ordered AlSe$_{0.625}$S$_{0.375}$ (Pm), ε$_{biax}$ = +2.4% in the (001) plane, all other strains zero by optB88-vdW => mean electron effective mass 0.50 m_e
S$_8$Se$_2$Sn$_4$Zr (P3m1) by WC => mean electron effective mass 0.54 m_e